RPBE//r²SCAN+rVV10 gives the etch step (*O)2SiF2 + HCl(g) → (*O)SiClF2 + *OH (HCl breaking the Si-O back bond; once the site has reacted with 1 HF) on non-crystalline SiO$_2$ bearing 4.1 fluorine atoms per nm² (at the Si atom initially bonded to two F (1.56, 1.57 Å) and two O (1.60, 1.60 Å), 1.60 Å bond cleaved, 1.45 nm² surface cell) (remark: not checked against measurements; one patch of a glass that a learned potential made; one site of one small amorphous model; the surface is metastable, as it has a lower form) an adsorption energy before reaction (negative if bound) of 0.04 eV, a reaction energy (from the separated reactants to the product) of 0.37 eV and a reaction energy (from the separated reactants to the product, at the best site found) of 0.35 eV.
r²SCAN+rVV10 gives the etch step (*Si)(*SiH)Si(OH)2 + HF(g) → (*SiH)SiF(OH)2 + *SiH (HF breaking the Si-Si back bond; once the site has reacted with 1 H2O) on Si(110), with one H on each top Si atom (1.25 nm² cell) (remark: not checked against measurements) an adsorption energy before reaction (negative if bound) of -0.57 eV and a reaction energy (from the separated reactants to the product) of -2.07 eV.
rev-vdW-DF2//r²SCAN+rVV10 predicts that the etch step (*Ge)2(*GeH)Ge(OH) + HCl(g) → (*Ge)2(*GeH)GeCl + H2O(g) (HCl replacing OH) on Ge(100)-(2×1) surface with one OH and one H per dimer (all OH on the same side of the dimer row) (reacting Ge with initial Ge–O 1.80 Å and Ge–Ge 2.44, 2.45, 2.52 Å, 1.80 Å bond cleaved, 1.28 nm² supercell) (remark: not checked against measurements; a proton is already shared or passed in the adsorbed state) has an adsorption energy before reaction (negative if bound) of -0.82 eV.
rev-vdW-DF2//r²SCAN+rVV10 gives the etch step (*N)SiCl3 + Cl2(g) → *NCl + SiCl4(g) (Cl2 breaking the last Si-N back bond; once the site has reacted with 2 HCl) on β-phase Si$_3$N$_4$ (0001) surface functionalized with chlorine at 6.0 atoms/nm² and NH at 6.0 groups/nm² (1.50 nm² slab model) (remark: not checked against measurements; includes the strain of a crowded layer) an adsorption energy before reaction (negative if bound) of -0.22 eV, a reaction energy (from the separated reactants to the separated products) of -0.74 eV, a reaction energy (from the separated reactants to the adsorbed products, before desorption) of -1.08 eV and a desorption energy of the gaseous product of 0.34 eV.
r²SCAN+rVV10 gives the reaction O-H* + FeCp2 → O-Fe(C5H5)* + CpH (first ligand exchange) on α-phase Al$_2$O$_3$(0001) surface after hydroxylation, with an areal density of bridging OH of 15.3 nm⁻² (lateral cell area of 1.37 nm²) (remark: not checked against measurements) an adsorption energy before reaction (negative if bound) of -0.77 eV, a reaction energy (from the separated reactants to the separated products) of 1.69 eV, a reaction energy (from the separated reactants to the separated products, at the best site found) of 1.32 eV, a reaction energy (from the separated reactants to the adsorbed products, before desorption) of 1.35 eV and a desorption energy of the gaseous product of 0.34 eV.
r²SCAN+rVV10 gives the etch step CH3F(g) → CH3 (on 1 S) + F (on 1 Zn) (CH3F breaking its C-F bond) on clean zb ZnS(110) slab (A = 1.22 nm² per surface cell) (remark: not checked against measurements) an adsorption energy before reaction (negative if bound) of -0.49 eV and a reaction energy (from the separated reactants to the product) of -0.42 eV.